LDA gives Br₃Ca₃P (Pm-3m, no. 221) (-1.5% [001] uniaxial strain) a volume per atom of 26 Å³/atom.
r²SCAN gives FeNb₂ (P-3m1, no. 164) (pressure: 2.5 GPa) a volume per atom of 15 Å³/atom.
r²SCAN predicts that Al₆N₅P (P31m, no. 157) (+1.2% (0001) biaxial strain) has a volume per atom of 12 Å³/atom.
PET-OMat-S (machine-learned potential) predicts that KTlPbI4 (Cm) has a volume per atom of 46 Å³/atom.